Q: What does ωB97M-V//ωB97X-D3(BJ) give for gaseous AlMe2(vinyl) (name: dimethyl(vinyl)aluminium) (remark: not checked against measurements; the ion is at best metastable)?
A: The EA_adiab is -0.09 eV and the VDE (anion) is 0.60 eV.